Relaxed structures from a DFT study of these cases:
- an O vacancy with 2 N in place of 2 O beside it near the interface of orthorhombic HfO2(100) on amorphous SiO2
- an O vacancy near the interface of orthorhombic HfO2(100) on amorphous SiO2

They can include metastable forms and reference structures, such as a clean host or a free molecule. Learned potentials proposed many of the starting structures, and made any amorphous part.

A periodic cell (Hf50N2O171Si37), relaxed in r2SCAN:
260
Lattice="11.2608 0 0 0.0512 11.2991 0 0 0 25.829" pbc="T T T"
O 9.627 7.961 0.006
O 11.15 10.219 0.022
O 2.86 6.019 0.129
O 6.672 1.066 0.152
O 9.241 1.851 0.233
O 4.916 7.646 0.21
O 0.329 6.75 0.318
O 7.218 8.837 0.292
O 4.835 4.127 0.435
O 2.432 10.921 0.388
Hf 9.062 4.084 0.927
Hf 2.397 1.825 0.951
Hf 1.076 4.948 0.965
Hf 3.525 9.302 1.117
Hf 11.243 8.566 1.175
Hf 4.595 5.877 1.268
Hf 6.795 10.686 1.274
Hf 10.408 0.597 1.422
Hf 5.857 2.77 1.356
Hf 8.185 7.355 1.404
O 4.212 1.562 1.8
O 10.855 3.643 1.82
O 8.747 10.674 1.752
O 6.536 6.154 1.868
O 1.837 8.392 1.902
O 0.941 1.056 2.446
O 7.666 3.289 2.403
O 2.007 3.362 2.442
O 5.33 10.019 2.434
O 9.895 7.87 2.548
O 3.208 5.53 2.646
O 8.852 5.555 2.559
O 4.146 7.847 2.646
O 6.457 0.989 2.722
O 10.99 10.166 2.664
O 0.715 6.059 2.945
O 7.484 8.567 3.021
O 3.018 10.627 3.015
O 9.753 1.588 3.101
O 5.288 3.935 3.056
Hf 4.601 0.477 3.618
Hf 0.259 2.801 3.602
Hf 7.024 5.058 3.63
Hf 2.415 7.259 3.614
Hf 9.239 9.621 3.708
Hf 7.913 1.775 4.007
Hf 3.413 4.017 4.009
Hf 10.256 6.239 4.007
Hf 5.629 8.516 3.974
Hf 1.257 10.796 3.973
O 3.467 1.915 4.46
O 10.279 4.175 4.5
O 5.784 6.446 4.483
O 1.237 8.697 4.503
O 8.053 11.01 4.521
O 0.5 1.24 5.008
O 7.261 3.514 5.043
O 9.522 8.033 5.048
O 5.033 10.274 5.044
O 2.731 5.761 5.117
O 1.655 3.494 5.2
O 8.419 5.765 5.188
O 3.906 8.006 5.242
O 10.67 10.29 5.241
O 6.13 1.25 5.28
O 9.113 1.966 5.746
O 4.63 4.191 5.734
O 0.158 6.452 5.73
O 6.897 8.738 5.704
O 2.443 10.978 5.722
Hf 0.067 8.546 6.25
Hf 2.29 1.744 6.266
Hf 9.057 4.023 6.264
Hf 4.548 6.276 6.267
Hf 6.82 10.818 6.273
Hf 10.311 0.575 6.592
Hf 5.819 2.809 6.646
Hf 1.351 5.052 6.647
Hf 8.075 7.352 6.584
Hf 3.639 9.589 6.625
O 10.889 3.895 7.136
O 6.387 6.141 7.113
O 8.643 10.699 7.143
O 4.112 1.643 7.18
O 1.902 8.452 7.155
O 0.828 1.055 7.567
O 9.864 7.862 7.627
O 7.597 3.371 7.692
O 3.144 5.569 7.709
O 5.412 10.138 7.686
O 8.739 5.599 7.795
O 4.277 7.869 7.828
O 10.998 10.095 7.799
O 6.521 1.078 7.895
O 1.983 3.302 7.87
O 9.728 1.674 8.385
O 5.23 3.855 8.424
O 0.764 6.151 8.369
O 7.509 8.44 8.351
O 3.07 10.679 8.387
Hf 2.518 7.314 8.85
Hf 4.753 0.565 8.95
Hf 0.169 2.808 8.896
Hf 6.928 5.119 8.877
Hf 9.187 9.648 8.872
Hf 10.14 6.344 9.143
Hf 1.211 10.686 9.125
Hf 7.898 1.852 9.319
Hf 3.406 3.934 9.336
Hf 5.693 8.621 9.313
O 5.642 6.469 9.694
O 1.241 8.614 9.71
O 10.231 4.261 9.768
O 3.473 1.869 9.923
O 8.279 11.173 9.919
O 0.589 1.119 10.054
O 9.585 8.1 10.243
O 2.694 5.744 10.328
O 10.695 10.242 10.334
O 5.064 10.351 10.327
O 7.266 3.643 10.381
O 8.351 5.924 10.356
O 6.103 1.371 10.471
O 1.53 3.472 10.508
O 3.881 8.052 10.465
O 11.145 6.453 11.013
O 6.919 8.808 10.958
O 9.081 2.136 11.136
O 4.566 4.216 11.051
O 2.237 10.68 11.126
Hf 2.125 1.472 11.425
Hf 4.508 6.257 11.392
Hf 8.987 4.232 11.46
Hf 0.166 8.547 11.455
Hf 9.917 0.325 11.614
Hf 1.163 5.216 11.748
Hf 8.232 7.525 11.833
Hf 6.612 10.973 11.781
Hf 6.015 2.898 12.126
O 6.397 6.247 12.149
Hf 3.438 9.325 12.166
O 10.806 3.959 12.428
N 1.953 7.787 12.447
O 8.477 10.781 12.484
O 0.277 1.46 12.567
O 9.924 8.122 12.911
O 11.038 10.251 12.864
O 3.292 1.116 12.968
O 6.402 1.241 12.97
O 1.922 3.352 13.043
O 8.805 5.783 12.955
O 4.638 7.644 13.11
O 4.988 10.475 13.086
O 7.58 3.753 13.214
Si 0.329 2.872 13.313
O 4.694 3.404 13.525
O 3.239 5.499 13.453
O 7.272 8.199 13.541
Si 6.118 7.118 13.554
O 0.834 5.773 13.701
Si 2.083 6.776 13.828
Si 3.257 3.883 13.941
Si 10.34 9.291 13.99
Si 3.843 0.045 14.066
Si 7.882 5.104 14.132
N 2.831 10.033 14.193
O 6.516 5.919 14.61
O 11.151 2.783 14.808
O 0.355 8.833 14.867
O 9.184 9.637 15.07
O 2.477 7.524 15.202
Si 1.932 9.093 15.251
O 4.187 0.929 15.418
O 2.901 3.308 15.417
O 8.77 4.989 15.479
O 0.386 0.386 15.944
Si 11.089 1.885 16.139
Si 3.917 2.31 16.257
O 9.505 7.397 16.41
O 9.525 1.777 16.502
O 5.198 3.286 16.47
Si 9.175 8.985 16.568
Si 9.441 5.813 16.718
O 1.79 9.65 16.791
O 10.855 5.102 17.075
O 0.649 2.722 17.246
Si 0.51 10.577 17.159
O 7.739 9.18 17.346
O 7.546 3.168 17.44
O 10.376 9.75 17.365
O 3.396 1.943 17.771
Si 8.779 2.254 17.849
Si 6.066 3.66 17.774
Si 11.166 3.875 18.102
O 8.657 5.617 18.104
O 6.11 5.235 18.189
O 0.642 0.183 18.496
O 8.249 0.938 18.592
O 9.837 3.14 18.711
Si 7.038 8.95 18.815
O 5.493 2.812 19.026
Si 7.374 5.878 19.014
O 5.414 9.016 19.057
Si 4.077 2.06 19.255
O 0.833 4.35 19.312
O 7.369 7.453 19.283
O 1.288 6.939 19.646
O 7.659 10.031 19.838
O 4.391 0.623 19.919
Si 8.419 0.112 19.958
O 0.669 9.441 19.952
Si 0.288 10.989 19.983
O 9.991 11.089 20.268
O 3.25 2.833 20.43
O 7.51 5.153 20.446
Si 1.212 5.489 20.361
O 3.106 8.723 20.439
Si 1.56 8.267 20.536
Si 4.711 8.828 20.529
O 2.667 5.26 21.009
O 0.96 0.554 21.119
O 7.921 1.05 21.148
O 5.11 4.464 21.224
O 5.254 7.521 21.319
Si 4.595 0.284 21.504
Si 3.594 4.04 21.48
O 5.135 10.055 21.501
O 0.172 5.552 21.608
Si 6.613 4.725 21.716
O 0.987 7.995 22.037
O 3.235 0.406 22.321
O 5.625 1.278 22.263
Si 7.159 1.772 22.335
O 7.252 3.374 22.303
Si 1.683 0.711 22.539
Si 0.42 6.654 22.781
O 6.517 5.873 22.858
Si 5.463 7.109 22.87
O 1.437 2.192 23.144
O 3.412 3.756 23.072
O 4.068 6.762 23.599
O 1.212 10.925 23.638
O 7.921 1.372 23.716
O 10.328 6.753 23.653
O 6.137 8.325 23.725
O 1.597 6.266 23.802
Si 2.553 2.881 24.137
Si 2.803 6.986 24.627
O 3.342 1.75 24.957
Si 7.851 1.896 25.22
Si 10.131 6.414 25.242
O 2.618 8.502 25.161
Si 5.844 8.704 25.248
Si 1.133 11.07 25.227
O 1.885 3.576 25.5
O 10.63 4.766 25.496
O 7.391 3.402 25.599
O 5.171 10.118 25.662
O 0.577 1.238 25.755
O 8.585 5.864 25.792

A periodic cell (Hf50N2O171Si37, charge +5, net moment 1 μB), relaxed in r2SCAN:
260
Lattice="11.2608 0 0 0.0512 11.2991 0 0 0 25.829" pbc="T T T"
O 11.094 10.239 0.021
O 6.652 1.079 0.105
O 2.796 6.016 0.117
O 4.867 7.666 0.201
O 9.216 1.879 0.265
O 0.26 6.736 0.295
O 7.176 8.832 0.278
O 4.795 4.113 0.411
O 2.39 10.911 0.365
Hf 1.03 4.92 0.828
Hf 2.387 1.822 0.882
Hf 9.032 4.084 0.878
Hf 3.49 9.278 1.013
Hf 11.204 8.563 1.122
Hf 4.562 5.874 1.19
Hf 6.758 10.69 1.196
Hf 5.853 2.767 1.3
Hf 10.39 0.599 1.383
Hf 8.152 7.367 1.367
O 8.71 10.675 1.746
O 4.196 1.572 1.772
O 10.825 3.68 1.803
O 6.489 6.167 1.853
O 1.799 8.41 1.876
O 0.912 1.083 2.433
O 7.645 3.315 2.383
O 1.999 3.393 2.403
O 5.32 10.058 2.406
O 9.864 7.891 2.521
O 3.243 5.574 2.64
O 8.819 5.576 2.562
O 6.455 1.012 2.692
O 4.113 7.909 2.652
O 10.974 10.173 2.651
O 0.703 6.093 2.945
O 7.458 8.565 3.032
O 2.996 10.667 3.025
O 9.742 1.606 3.099
O 5.279 3.919 3.053
Hf 4.576 0.504 3.543
Hf 0.245 2.83 3.529
Hf 2.365 7.281 3.538
Hf 6.987 5.082 3.568
Hf 9.198 9.651 3.636
Hf 7.9 1.807 3.939
Hf 3.397 4.04 3.934
Hf 10.235 6.27 3.942
Hf 5.596 8.551 3.924
Hf 1.237 10.827 3.92
O 3.445 1.936 4.454
O 10.279 4.207 4.498
O 5.78 6.479 4.491
O 1.247 8.736 4.517
O 8.042 11.047 4.518
O 0.489 1.28 5.006
O 7.263 3.553 5.032
O 9.514 8.068 5.027
O 5.019 10.315 5.03
O 2.721 5.798 5.087
O 1.637 3.538 5.19
O 8.4 5.804 5.202
O 10.633 10.333 5.227
O 6.114 1.299 5.274
O 3.927 8.041 5.309
O 9.095 2.011 5.749
O 4.626 4.235 5.714
O 0.129 6.5 5.73
O 6.896 8.79 5.721
O 2.418 11.023 5.738
Hf 2.271 1.784 6.183
Hf 9.071 4.062 6.192
Hf 4.554 6.281 6.198
Hf 11.295 8.594 6.181
Hf 6.816 10.851 6.193
Hf 10.307 0.622 6.52
Hf 8.079 7.392 6.516
Hf 5.863 2.881 6.557
Hf 1.34 5.109 6.558
Hf 3.63 9.64 6.575
O 4.093 1.777 7.179
O 10.868 3.965 7.159
O 6.37 6.235 7.155
O 1.858 8.542 7.176
O 8.617 10.785 7.16
O 0.799 1.141 7.58
O 9.825 7.943 7.631
O 7.618 3.446 7.696
O 3.11 5.647 7.665
O 5.403 10.213 7.68
O 8.762 5.67 7.84
O 10.986 10.154 7.798
O 6.503 1.187 7.902
O 1.961 3.371 7.882
O 4.217 7.977 7.982
O 9.727 1.737 8.42
O 5.267 3.969 8.398
O 0.725 6.258 8.368
O 7.493 8.509 8.398
O 3.062 10.804 8.37
Hf 4.714 0.69 8.804
Hf 6.967 5.182 8.83
Hf 2.387 7.415 8.785
Hf 9.168 9.717 8.8
Hf 0.139 2.9 8.851
Hf 1.185 10.865 9.043
Hf 10.129 6.428 9.147
Hf 3.432 4.016 9.168
Hf 5.707 8.678 9.236
Hf 7.896 1.923 9.261
O 5.745 6.593 9.767
O 1.31 8.782 9.847
O 3.54 1.972 9.921
O 10.369 4.418 9.877
O 8.131 11.179 9.901
O 0.597 1.285 10.111
O 2.749 5.809 10.216
O 9.594 8.148 10.245
O 10.632 10.405 10.331
O 5.054 10.483 10.287
O 7.318 3.706 10.389
O 8.353 5.98 10.436
O 6.19 1.462 10.59
O 1.635 3.557 10.553
O 3.934 8.175 10.78
O 4.632 4.245 11.015
O 2.207 10.961 10.969
O 9.198 2.224 11.109
O 6.9 8.932 11.07
O 0.189 6.656 11.184
Hf 4.513 6.247 11.29
Hf 2.2 1.655 11.405
Hf 11.217 8.717 11.371
Hf 9.056 4.275 11.466
Hf 6.885 10.975 11.618
Hf 10.107 0.53 11.681
Hf 1.367 5.206 11.694
Hf 3.733 9.949 11.707
Hf 8.019 7.487 11.948
Hf 6.001 2.99 12.039
O 6.094 6.299 12.471
O 0.402 1.589 12.621
O 10.953 4.176 12.584
O 8.568 11.114 12.56
O 3.493 0.729 12.81
O 9.675 8.252 12.806
O 2.825 6.181 12.889
N 1.995 8.967 12.883
O 8.741 5.739 12.974
O 10.988 10.257 12.96
O 6.116 1.181 13.074
O 5.212 10.233 13.089
O 1.98 3.481 13.245
O 7.643 3.62 13.185
Si 0.38 2.979 13.433
O 4.568 3.265 13.444
Si 4.833 0.436 13.752
O 7.2 8.026 13.775
Si 6.153 6.872 14.044
N 2.356 9.267 13.957
Si 10.119 9.29 13.988
Si 8.044 4.888 14.208
Si 3.285 3.474 14.357
Si 3.25 6.36 14.502
O 4.63 7.2 14.486
O 6.708 5.58 14.836
O 11.286 8.449 14.778
O 11.087 2.757 14.86
O 3.289 4.892 15.107
O 9.019 9.64 15.085
O 4.664 0.586 15.347
O 2.84 2.32 15.378
O 9.076 4.828 15.423
O 2.209 7.167 15.426
Si 1.44 8.551 15.472
O 0.355 0.304 15.928
Si 11.059 1.814 16.184
Si 4.038 1.758 16.354
O 9.37 7.337 16.393
O 9.499 1.635 16.504
O 5.027 3.045 16.463
Si 8.987 8.92 16.582
Si 9.447 5.749 16.752
O 1.524 9.453 16.761
O 10.879 5.145 17.207
Si 0.33 10.535 17.178
O 0.606 2.688 17.262
O 7.454 3.003 17.272
O 7.552 9.111 17.309
O 10.212 9.698 17.329
Si 5.989 3.484 17.717
O 3.559 1.336 17.831
Si 8.698 2.151 17.816
O 8.504 5.473 17.992
O 5.994 5.056 18.114
Si 11.104 3.82 18.155
O 0.531 0.129 18.479
O 8.197 0.85 18.598
O 9.725 3.1 18.644
Si 6.92 8.857 18.824
Si 7.243 5.743 18.944
O 5.506 2.607 18.973
O 5.323 8.993 19.133
O 7.212 7.321 19.159
Si 4.16 1.784 19.32
O 0.75 4.212 19.393
O 1.262 6.835 19.641
O 0.611 9.34 19.828
O 7.676 9.881 19.805
Si 0.235 10.887 19.985
Si 8.421 11.297 19.958
O 4.574 0.46 20.109
O 3.237 2.654 20.339
O 9.952 11.032 20.3
O 7.444 5.045 20.377
Si 1.175 5.392 20.38
Si 1.492 8.192 20.503
O 3.031 8.672 20.468
Si 4.635 8.738 20.603
O 2.643 5.116 20.96
O 0.998 0.41 21.079
O 7.805 0.891 21.143
O 5.085 4.298 21.114
O 5.178 7.382 21.306
Si 3.571 3.887 21.382
O 0.141 5.491 21.625
Si 4.639 0.129 21.702
Si 6.564 4.592 21.657
O 5.075 9.87 21.684
O 0.884 7.974 21.996
O 7.213 3.251 22.252
O 3.225 0.344 22.395
Si 7.161 1.655 22.369
Si 1.662 0.624 22.517
O 5.657 1.086 22.514
O 6.44 5.719 22.819
Si 0.345 6.636 22.751
Si 5.429 6.983 22.853
O 3.411 3.642 22.987
O 1.395 2.11 23.102
O 4.034 6.699 23.621
O 10.251 6.75 23.619
O 1.15 10.863 23.623
O 8.037 1.346 23.713
O 6.151 8.178 23.716
O 1.522 6.264 23.791
Si 2.525 2.82 24.053
Si 2.746 6.962 24.585
O 3.315 1.724 24.932
O 2.567 8.482 25.136
Si 7.859 1.897 25.187
Si 10.068 6.418 25.196
Si 5.825 8.673 25.189
Si 1.087 11.062 25.197
O 1.853 3.555 25.413
O 10.573 4.752 25.432
O 7.371 3.4 25.568
O 5.152 10.1 25.589
O 0.549 1.236 25.738
O 8.539 5.87 25.788
O 9.579 7.97 25.806

A periodic cell (Hf50N2O171Si37, charge +6), relaxed in r2SCAN:
260
Lattice="11.2608 0 0 0.0512 11.2991 0 0 0 25.829" pbc="T T T"
O 6.664 1.067 0.081
O 2.807 6.008 0.157
O 4.885 7.64 0.198
O 7.18 8.828 0.233
O 9.226 1.889 0.266
O 0.249 6.729 0.294
O 4.803 4.106 0.385
O 2.403 10.898 0.355
Hf 1.027 4.907 0.785
Hf 2.393 1.823 0.856
Hf 9.028 4.088 0.864
Hf 3.492 9.252 0.984
Hf 11.191 8.568 1.098
Hf 4.575 5.848 1.204
Hf 6.75 10.676 1.174
Hf 5.856 2.758 1.277
Hf 8.146 7.376 1.343
Hf 10.397 0.596 1.36
O 8.709 10.677 1.716
O 4.192 1.579 1.757
O 10.821 3.691 1.788
O 6.495 6.175 1.849
O 1.79 8.408 1.844
O 0.907 1.092 2.415
O 7.636 3.32 2.369
O 1.994 3.399 2.376
O 5.302 10.066 2.386
O 8.812 5.577 2.549
O 9.848 7.899 2.495
O 3.244 5.583 2.65
O 10.971 10.175 2.627
O 6.449 1.015 2.671
O 4.096 7.919 2.655
O 0.69 6.098 2.933
O 5.266 3.94 3.022
O 7.434 8.588 2.998
O 2.983 10.677 3.027
O 9.736 1.607 3.083
Hf 4.563 0.509 3.525
Hf 0.232 2.837 3.507
Hf 2.335 7.282 3.511
Hf 6.981 5.085 3.553
Hf 9.18 9.665 3.607
Hf 7.89 1.81 3.918
Hf 3.38 4.038 3.915
Hf 10.22 6.276 3.92
Hf 5.579 8.565 3.915
Hf 1.226 10.835 3.904
O 3.426 1.937 4.446
O 10.263 4.211 4.492
O 5.78 6.488 4.491
O 1.236 8.744 4.498
O 8.02 11.057 4.496
O 0.476 1.288 4.995
O 7.243 3.557 5.022
O 9.489 8.073 4.986
O 4.995 10.327 5.024
O 2.698 5.806 5.077
O 1.617 3.545 5.176
O 8.378 5.808 5.198
O 10.607 10.346 5.2
O 6.092 1.312 5.259
O 3.934 8.049 5.345
O 9.077 2.024 5.741
O 4.61 4.236 5.695
O 0.109 6.51 5.71
O 6.884 8.816 5.699
O 2.394 11.03 5.746
Hf 11.264 8.605 6.148
Hf 2.252 1.79 6.172
Hf 9.047 4.066 6.177
Hf 4.53 6.266 6.169
Hf 6.79 10.868 6.172
Hf 10.297 0.634 6.495
Hf 5.846 2.886 6.548
Hf 1.312 5.118 6.535
Hf 8.045 7.405 6.483
Hf 3.605 9.653 6.586
O 8.597 10.823 7.128
O 4.071 1.803 7.181
O 10.829 3.996 7.173
O 6.308 6.299 7.192
O 1.823 8.553 7.162
O 0.771 1.164 7.582
O 9.775 7.96 7.567
O 7.578 3.481 7.703
O 3.077 5.673 7.658
O 5.379 10.242 7.679
O 8.693 5.689 7.843
O 10.982 10.165 7.766
O 6.481 1.21 7.896
O 1.929 3.391 7.87
O 4.152 8.042 8.087
O 0.669 6.267 8.345
O 9.697 1.764 8.423
O 5.229 4.007 8.4
O 7.452 8.553 8.381
O 3.033 10.832 8.384
Hf 9.147 9.75 8.747
Hf 4.686 0.715 8.801
Hf 0.115 2.912 8.844
Hf 6.903 5.227 8.841
Hf 2.315 7.423 8.759
Hf 1.159 10.879 9.046
Hf 10.074 6.425 9.11
Hf 7.863 1.973 9.248
Hf 3.39 4.031 9.164
Hf 5.697 8.715 9.242
O 3.484 1.975 9.918
O 10.355 4.444 9.921
O 5.706 6.647 9.868
O 1.291 8.793 9.867
O 8.131 11.226 9.904
O 0.572 1.29 10.114
O 9.589 8.168 10.104
O 2.678 5.831 10.22
O 10.584 10.429 10.261
O 5.014 10.505 10.302
O 7.283 3.763 10.41
O 1.58 3.559 10.541
O 8.303 6.026 10.473
O 6.149 1.507 10.567
O 4.559 4.249 11.007
O 3.841 8.197 11.019
O 2.156 10.947 11.049
O 9.145 2.272 11.113
O 6.862 8.983 11.078
O 0.091 6.665 11.188
Hf 4.399 6.255 11.332
Hf 11.097 8.708 11.273
Hf 2.168 1.672 11.419
Hf 9.023 4.326 11.491
Hf 10.06 0.558 11.611
Hf 6.893 11.036 11.603
Hf 1.257 5.202 11.67
Hf 3.742 10.012 11.754
Hf 5.984 3.059 12.021
Hf 7.779 7.467 12.021
O 0.317 1.575 12.619
O 5.922 6.192 12.601
O 8.57 11.135 12.582
O 10.911 4.175 12.68
O 9.425 8.392 12.663
O 3.551 0.807 12.806
O 10.999 10.244 12.841
O 2.65 6.151 12.923
O 6.196 1.276 13.047
O 8.691 5.817 13.016
O 5.291 10.334 13.075
O 1.971 3.363 13.202
O 7.641 3.68 13.224
Si 0.356 2.938 13.464
O 4.573 3.299 13.458
Si 4.919 0.54 13.724
Si 10.098 9.294 13.834
O 6.959 7.987 13.851
N 2.798 9.628 14.033
Si 8.014 4.952 14.242
Si 5.947 6.796 14.168
Si 3.255 3.418 14.333
O 0.071 8.337 14.34
Si 2.981 6.283 14.56
O 4.405 7.087 14.627
O 11.214 2.696 14.946
O 6.679 5.573 14.945
O 3.136 4.803 15.116
O 9.124 9.505 15.098
N 2.889 9.887 15.091
O 4.823 0.664 15.327
O 2.892 2.253 15.378
O 9.145 4.985 15.403
O 1.759 6.864 15.446
Si 0.532 7.832 15.793
O 0.417 0.173 15.965
Si 11.135 1.691 16.224
Si 4.147 1.803 16.336
O 5.071 3.145 16.422
O 10.199 7.362 16.429
O 9.56 1.55 16.523
Si 9.093 8.968 16.631
Si 9.693 5.692 16.757
O 1.065 8.993 16.751
O 7.55 3.121 17.118
O 11.042 4.952 17.175
Si 0.364 10.398 17.201
O 7.671 8.727 17.298
O 0.659 2.477 17.387
O 10.078 9.9 17.46
Si 6.085 3.586 17.631
Si 8.691 2.177 17.746
O 3.722 1.354 17.814
O 6.185 5.157 18.033
O 8.684 5.81 17.951
Si 11.186 3.667 18.21
O 0.926 11.142 18.485
O 8.008 0.979 18.552
O 9.712 3.111 18.607
O 5.627 2.727 18.907
Si 6.987 8.767 18.872
Si 7.394 5.774 18.959
O 5.385 8.921 19.098
Si 4.324 1.84 19.286
O 7.294 7.3 19.419
O 0.776 4.128 19.451
O 1.212 6.787 19.641
O 7.773 9.92 19.648
Si 8.386 0.078 19.845
O 10.021 11.273 19.941
O 0.406 9.245 20.048
Si 0.285 10.841 19.97
O 4.803 0.54 20.079
O 3.346 2.669 20.283
O 7.576 4.915 20.299
O 2.986 8.693 20.294
Si 1.196 5.346 20.404
Si 1.476 8.143 20.516
Si 4.59 8.704 20.539
O 2.685 5.108 20.938
O 0.974 0.386 21.088
O 5.145 4.34 21.059
O 7.901 0.821 21.158
O 5.054 7.352 21.293
Si 3.642 3.892 21.35
Si 6.64 4.566 21.595
O 5.034 9.848 21.596
Si 4.706 0.128 21.653
O 0.178 5.422 21.657
O 1.079 7.848 22.059
O 7.222 3.203 22.209
O 3.267 0.4 22.268
Si 7.224 1.606 22.363
Si 1.707 0.631 22.489
O 5.744 0.989 22.541
O 6.522 5.748 22.705
Si 0.416 6.553 22.793
Si 5.425 6.944 22.818
O 3.482 3.611 22.947
O 1.434 2.12 23.065
O 4.074 6.583 23.64
O 10.301 6.747 23.609
O 1.24 10.862 23.606
O 8.105 1.347 23.709
O 6.114 8.162 23.675
O 1.555 6.137 23.855
Si 2.568 2.818 24.022
Si 2.785 6.901 24.593
O 3.333 1.709 24.907
O 2.605 8.437 25.093
Si 7.877 1.892 25.18
Si 10.07 6.417 25.182
Si 5.819 8.652 25.161
Si 1.111 11.059 25.177
O 1.881 3.551 25.376
O 10.566 4.744 25.406
O 7.375 3.393 25.55
O 5.145 10.079 25.566
O 0.563 1.232 25.712
O 8.538 5.873 25.771
O 9.577 7.972 25.775
O 11.108 10.238 25.813
